gaseous Sb(OMe)2⁻, singlet, anion of: dimethoxoantimony
functional: ωB97X-D3(BJ)
r(Sb-O) (center to ligand): 2.034 Å
angle between two Sb–O bonds: 93 degrees

gaseous SbOCl3, name: trichlorooxoantimony
functional: ωB97X-D3(BJ)
interatomic distance d(Sb-O): 1.784 Å
r(Sb-Cl) (center to ligand): 2.275 Å
smallest angle between two Sb–Cl bonds at the same Sb atom: 101 degrees
maximum bond angle θ(Cl-Sb-Cl): 102 degrees
Cl–Sb–O angle: 117 degrees

gaseous SbOBr⁻, doublet, anion of: bromooxoantimony
functional: ωB97X-D3(BJ)
interatomic distance d(Sb-O): 1.836 Å
interatomic distance d(Sb-Br): 2.660 Å
Br–Sb–O angle: 105 degrees

gaseous SbOCl3⁻, doublet, anion of: trichlorooxoantimony
functional: ωB97X-D3(BJ)
interatomic distance d(Sb-O): 1.811 Å
distance from the Sb centre to the nearest ligand Cl atom: 2.383 Å
longest Sb–Cl distance from the central atom to a ligand: 2.507 Å
smallest angle between two Sb–Cl bonds at the same Sb atom: 95 degrees
maximum bond angle θ(Cl-Sb-Cl): 136 degrees
min ∠Cl-Sb-O: 107 degrees